First-principles data

compound & symmetry & case & observed & method & result \\
\hline
tetragonal Pb$_2$RhRu$_2$Ti$_4$ & I4/mmm, #139 & - & - & DFT-r2SCAN & density 9.32 g/cm³; cohesive energy 5.18 eV/atom; states at Fermi level 0.631 per eV per atom \\
hexagonal GaMgLa(21$\bar{3}$1) surface & P$\bar{6}$2m, #189 & - & - & DFT-r2SCAN & surface energy 1.05 J/m2 \\
monoclinic SnSr$_2$Se$_3$ & C2/c, #15 & - & - & DD-r2SCANH with spin-orbit coupling & theoretical band gap 2.44 eV \\
NiTiF8 & Pnma & - & - & r2SCAN+rVV10 & net magnetic moment 0.00 μB/atom \\
orthorhombic TaTi$_3$Ba$_2$As$_4$O$_2$ & Pmma, #51 & - & - & DFT-r2SCAN & net magnetic moment 0.00 μB/atom \\
LiScTe2 & R-3m & (10-14) surface, slab: large & - & the study of adsorption in HSE06 (starting from r2SCAN+rVV10's structures) & adsorption energy of CO by HSE06 -0.58 eV \\
trigonal Y$_2$CF$_2$ & P$\bar{3}$m1, #164 & H interstitial & - & the study of a defect (r2SCAN, against HSE06's band edges) & defect's formation energy in mid-gap, under the growth that favours it 0.27 eV \\
orthorhombic GaV$_3$C(010) surface & Cmcm, #63 & - & - & DFT-r2SCAN & work function 4.62 eV \\
TlHfF7 & P21 & interstitial Ag & - & DFT-r2SCAN & change of the cell's net moment with one Ag atom added 1 μB \\
Pb3Te4 & R-3m & (11-26) surface & - & r2SCAN+rVV10 & surface energy 0.29 J/m2 \\
tetragonal Al$_2$Os$_2$Hf(001) surface & I4/mmm, #139 & - & - & DFT-r2SCAN & surface energy 2.07 J/m2 \\
monoclinic calcium nitride & C2/m, #12 & - & Ca3N2 (α, anti-bixbyite, Ia-3): band gap 1.55 eV & DFT-HSE06 & theoretical band gap 2.42 eV \\